1. ZnAl2GeN4 (Pmn21), temperature: 300: Boltzmann equation in r²SCAN κ_l,avg at room temperature (r²SCAN) 71.18 W/mK, κ_lat along the lowest-conductivity axis (T = 300 K, BTE, r²SCAN) 63.60 W/mK, lattice thermal conductivity anisotropy ratio κ_max/κ_min at room temperature (BTE, r2SCAN) 1.19, mean relative phonon linewidth at room temperature (r2SCAN) 0.4 %, ratio of coherence conductivity κ_c to total lattice thermal conductivity κ_L at room temperature (BTE with the r2SCAN functional) 0.23 %
2. LaInO (No. 129), temperature: 300: Boltzmann equation in r²SCAN (remark: without scattering by electrons; metallic, and in good metals electrons carry most of the heat; the lattice part leaves out scattering by electrons, so may be too high) κ_l,avg at room temperature (r²SCAN) 2.29 W/mK, κ_lat along the lowest-conductivity axis (T = 300 K, BTE, r²SCAN) 0.99 W/mK, lattice thermal conductivity anisotropy ratio κ_max/κ_min at room temperature (BTE, r2SCAN) 2.96
3. Th2(CN2)N2 (No. 164), temperature: 300: Boltzmann equation in r²SCAN κ_l,avg at room temperature (r²SCAN) 8.5 W/mK, κ_lat along the lowest-conductivity axis (T = 300 K, BTE, r²SCAN) 3.84 W/mK, lattice thermal conductivity anisotropy ratio κ_max/κ_min at room temperature (BTE, r2SCAN) 2.82, mean phonon Γ/ω at room temperature (r2SCAN BTE) 2.75 %, ratio of coherence conductivity κ_c to total lattice thermal conductivity κ_L at room temperature (BTE with the r2SCAN functional) 1.46 %
4. Ba2ZnTeO6 (No. 12), temperature: 300: Boltzmann equation in r²SCAN κ_l,avg at room temperature (r²SCAN) 1.3 W/mK, κ_lat along the lowest-conductivity axis (T = 300 K, BTE, r²SCAN) 1.16 W/mK, lattice thermal conductivity anisotropy ratio κ_max/κ_min at room temperature (BTE, r2SCAN) 1.23, mean phonon Γ/ω at room temperature (r2SCAN BTE) 5.28 %, ratio of coherence conductivity κ_c to total lattice thermal conductivity κ_L at room temperature (BTE with the r2SCAN functional) 32.51 %
5. Zn3In2Te6 (No. 5), temperature: 300: Boltzmann equation in r²SCAN κ_l,avg at room temperature (r²SCAN) 3.85 W/mK, κ_lat along the lowest-conductivity axis (T = 300 K, BTE, r²SCAN) 3.75 W/mK, lattice thermal conductivity anisotropy ratio κ_max/κ_min at room temperature (BTE, r2SCAN) 1.08, mean phonon Γ/ω at room temperature (r2SCAN BTE) 1.14 %, ratio of coherence conductivity κ_c to total lattice thermal conductivity κ_L at room temperature (BTE with the r2SCAN functional) 1.71 %
6. Hf3SnO8 (P1), temperature: 300: Boltzmann equation in r²SCAN κ_l,avg at room temperature (r²SCAN) 6.8 W/mK, κ_lat along the lowest-conductivity axis (T = 300 K, BTE, r²SCAN) 5.85 W/mK, lattice thermal conductivity anisotropy ratio κ_max/κ_min at room temperature (BTE, r2SCAN) 1.27, mean phonon Γ/ω at room temperature (r2SCAN BTE) 1.69 %, ratio of coherence conductivity κ_c to total lattice thermal conductivity κ_L at room temperature (BTE with the r2SCAN functional) 4.74 %
7. Li2MgCdP2 (No. 122), temperature: 300: Boltzmann equation in r²SCAN κ_l,avg at room temperature (r²SCAN) 2.93 W/mK, κ_lat along the lowest-conductivity axis (T = 300 K, BTE, r²SCAN) 2.92 W/mK, lattice thermal conductivity anisotropy ratio κ_max/κ_min at room temperature (BTE, r2SCAN) 1.01, mean phonon Γ/ω at room temperature (r2SCAN BTE) 2.16 %, ratio of coherence conductivity κ_c to total lattice thermal conductivity κ_L at room temperature (BTE with the r2SCAN functional) 7.11 %
8. zinc diselenide (ZnSe2) (No. 113), temperature: 300: Boltzmann equation in r²SCAN+rVV10 (remark: relaxed again to a c axis 7% shorter than its try's) κ_l,avg at room temperature (r²SCAN) 3.74 W/mK, κ_lat along the lowest-conductivity axis (T = 300 K, BTE, r²SCAN) 1.53 W/mK, lattice thermal conductivity anisotropy ratio κ_max/κ_min at room temperature (BTE, r2SCAN) 3.17, mean phonon Γ/ω at room temperature (r2SCAN BTE) 1.11 %, ratio of coherence conductivity κ_c to total lattice thermal conductivity κ_L at room temperature (BTE with the r2SCAN functional) 1.59 %
9. lanthanum vanadate (LaVO4) (No. 14), temperature: 300: Boltzmann equation in r²SCAN κ_l,avg at room temperature (r²SCAN) 2.21 W/mK, κ_lat along the lowest-conductivity axis (T = 300 K, BTE, r²SCAN) 1.94 W/mK, lattice thermal conductivity anisotropy ratio κ_max/κ_min at room temperature (BTE, r2SCAN) 1.32, mean phonon Γ/ω at room temperature (r2SCAN BTE) 3.07 %, ratio of coherence conductivity κ_c to total lattice thermal conductivity κ_L at room temperature (BTE with the r2SCAN functional) 19.43 %
10. Cu2InS3 (No. 43): Boltzmann equation in r²SCAN (remark: without scattering by electrons; metallic, and in good metals electrons carry most of the heat; the lattice part leaves out scattering by electrons, so may be too high) κ_l,avg at room temperature (r²SCAN) 10.77 W/mK
11. ordered Mg0.5Zn0.5O (No. 33), temperature: 300: Boltzmann equation in r²SCAN κ_l,avg at room temperature (r²SCAN) 25.6 W/mK, κ_lat along the lowest-conductivity axis (T = 300 K, BTE, r²SCAN) 24.29 W/mK, lattice thermal conductivity anisotropy ratio κ_max/κ_min at room temperature (BTE, r2SCAN) 1.15, mean phonon Γ/ω at room temperature (r2SCAN BTE) 0.86 %, ratio of coherence conductivity κ_c to total lattice thermal conductivity κ_L at room temperature (BTE with the r2SCAN functional) 1.01 %
12. CaGd4O7 (No. 12), temperature: 300: Boltzmann equation in r²SCAN (remark: without scattering by spins) κ_l,avg at room temperature (r²SCAN) 4 W/mK, κ_lat along the lowest-conductivity axis (T = 300 K, BTE, r²SCAN) 3.22 W/mK, lattice thermal conductivity anisotropy ratio κ_max/κ_min at room temperature (BTE, r2SCAN) 1.60
13. Sc4Zr3O12 (R3), temperature: 300: Boltzmann equation in r²SCAN κ_l,avg at room temperature (r²SCAN) 3.72 W/mK, κ_lat along the lowest-conductivity axis (T = 300 K, BTE, r²SCAN) 3.46 W/mK, lattice thermal conductivity anisotropy ratio κ_max/κ_min at room temperature (BTE, r2SCAN) 1.22, mean phonon Γ/ω at room temperature (r2SCAN BTE) 3.20 %, ratio of coherence conductivity κ_c to total lattice thermal conductivity κ_L at room temperature (BTE with the r2SCAN functional) 21.23 %
14. CuHg2GaS4 (No. 121), temperature: 300: Boltzmann equation in r²SCAN κ_l,avg at room temperature (r²SCAN) 1.1 W/mK, κ_lat along the lowest-conductivity axis (T = 300 K, BTE, r²SCAN) 0.73 W/mK, lattice thermal conductivity anisotropy ratio κ_max/κ_min at room temperature (BTE, r2SCAN) 1.87, mean phonon Γ/ω at room temperature (r2SCAN BTE) 5.07 %, ratio of coherence conductivity κ_c to total lattice thermal conductivity κ_L at room temperature (BTE with the r2SCAN functional) 12.34 %
15. Li3MoO4 (No. 2), temperature: 300: Boltzmann equation in r²SCAN κ_l,avg at room temperature (r²SCAN) 4.31 W/mK, κ_lat along the lowest-conductivity axis (T = 300 K, BTE, r²SCAN) 3.64 W/mK, lattice thermal conductivity anisotropy ratio κ_max/κ_min at room temperature (BTE, r2SCAN) 1.43, mean phonon Γ/ω at room temperature (r2SCAN BTE) 4.14 %, ratio of coherence conductivity κ_c to total lattice thermal conductivity κ_L at room temperature (BTE with the r2SCAN functional) 15.05 %
16. Mg3SeS2 (No. 164), temperature: 300: Boltzmann equation in r²SCAN κ_l,avg at room temperature (r²SCAN) 5.7 W/mK, κ_lat along the lowest-conductivity axis (T = 300 K, BTE, r²SCAN) 5.14 W/mK, lattice thermal conductivity anisotropy ratio κ_max/κ_min at room temperature (BTE, r2SCAN) 1.17, mean phonon Γ/ω at room temperature (r2SCAN BTE) 1.90 %, ratio of coherence conductivity κ_c to total lattice thermal conductivity κ_L at room temperature (BTE with the r2SCAN functional) 5.00 %